spin-polarised G0W0@r2SCAN+U predicts that Ni4CoGeO8 [#216] (start: r²SCAN+U) has a r²SCAN+U-based G₀W₀ offset of the lowest unoccupied d level above the conduction band edge of 0.00 eV.